crystal	symmetry	case	functional	remark	energy of substitution [eV]
TiSn4S2Se8	P3m1	Cl_S defect (site 2 of 2), 1/6 substitution	N12	doubtful: it includes the strain energy of another functional's geometry	-0.31
Ta3AsP2	P-6m2	S_P defect, 1/8 substitution	revTPSS	doubtful: it includes the strain energy of another functional's geometry	-0.05
Ag2GeS3	Cmc2_1	B_Ge defect, 1/6 substitution	r2SCAN	-	0.61
SrAl4O7	C2/c	Ta_Al defect (site 2 of 2), 1/8 substitution	MACE-MPA-0 (machine-learned potential)	-	3.81
Ga2SeTe2	Cm	Bi substituting for Te, 1 in 14	rSCAN	doubtful: it includes the strain energy of another functional's geometry	1.47
Ca2SnO4	Pbam	Rh_Ca defect, 1/8 substitution	PET-OMat-S+D3(BJ) (machine-learned potential)	-	7.66
CaAgAl6	P4/mmm	Pb_Al defect (4-fold site), 1/24 substitution	SevenNet-l3i5 (machine-learned potential)	-	0.71
orthorhombic La2CuO4	-	P_O defect (6-fold site), 1/16 substitution	r2SCAN-L	doubtful: it includes the strain energy of another functional's geometry	4.85
Cu2Ti3O8	C2/m	Nb_Ti defect (site 1 of 2), 1/6 substitution	r2SCAN	not the ground state	0.91
PtPd9Au2	P4/mmm	In_Pd defect (site 2 of 4), 1/18 substitution	PBEsol	-	-1.67
ordered Ga0.5Al2.5N2P	P3m1	As_P defect (next to 4 Al), 1/8 substitution	MS1	doubtful: it includes the strain energy of another functional's geometry	0.98
La2Pt3GaSi4	C222	Lu_La defect, 1/6 substitution	PET-OMAD-S (machine-learned potential)	-	0.88
TiFe4In	F-43m	W_Ti defect, 1/4 substitution	BEEF-vdW	doubtful: it includes the strain energy of another functional's geometry	1.55
Ti5GeSi2	Fmmm	As_Si defect, 1/8 substitution	PBEsol	-	-0.40
Ca2YAu2AgIn3	Cm	Hf_Ca defect, 1/6 substitution	MS-B86bl	doubtful: it includes the strain energy of another functional's geometry	0.65
LaAuS2	Pbcm	Y_La defect, 1/8 substitution	SOGGA	-	0.47
MgRhPdZn	F-43m	Cd_Mg defect, 1/8 substitution	r2SCAN	-	0.88
alpha-SnO	P4/nmm	Te_Sn defect, 1/16 substitution	rVV10	-	3.12
PdAuNiSn2	P3m1	Bi substituting for Sn (next to 3 Ni and 3 Pd), 1 in 12	PBEsol	-	0.89
Ni2In3	P-3m1	Li_Ni defect, 1/12 substitution	r2SCAN	-	-0.01
HfN	P6_3/mmc	O_N defect, 1/24 substitution	r2SCAN	-	-1.44
full-Heusler HfNi2Sn	-	Nb_Hf defect, 1/8 substitution	r2SCAN+SOC	-	1.03
La5Ge2Te	Fmmm	Al_Ge defect (site 2 of 2), 1/8 substitution	PBEsol	-	1.29
K3ScTa2O9	P-3m1	Zr substituting for Ta, 1 in 6	r2SCAN	doubtful	1.84